First-principles data

Crystal & Symmetry & experiment & Method & Result \\
\hline
Mg2OsSi & P63/mmc & - & GGA-PBEsol & phonon-limited resistivity at 300 K along the best direction 23.51 μΩ cm; ratio of the highest to the lowest resistivity by direction 2.09; phonon-limited resistivity at 77 K by Ziman's formula 4.71 μΩ cm; rise of the phonon-limited resistivity with temperature at 300 K 0.37 % per K; Drude lifetime of the electrons at 300 K 6.4 fs; plasma energy in PBEsol 5.17 eV \\
ZnC$_2$N$_3$ & P-1, #2 & - & optB86b-vdW & calculated band gap 2.4 eV \\
BaLa$_2$S$_4$ & I-42d, #122 & BaLa2S4 (Th3P4 type, I-43d): density 5.09 g/cm³ (X-ray density) & r²SCAN & density 5.01 g/cm³; energy above competing phases 21 meV/atom; cohesive energy 5.59 eV/atom \\
SrMgRhH$_6$ & F-43m, #216 & - & r²SCAN & net moment 0.0 μB per atom \\
As$_5$Te$_7$I & Cm, #8 & - & r2SCAN+D4 & volume 31 Å³ per atom \\
LiTiNiIn & F-43m, #216 & - & HSE06 & calculated least direct gap 1.29 eV \\
LuScAl$_2$ & Fm-3m, #225 & - & r²SCAN & net moment 0.0 μB per atom \\
CaMg$_2$As$_2$ & P-3m1, #164 & - & G0W0@r2SCAN & least direct gap by G0W0 from r2SCAN 2.91 eV; excess of the least direct gap over the band gap by G0W0 from r2SCAN 0.44 eV \\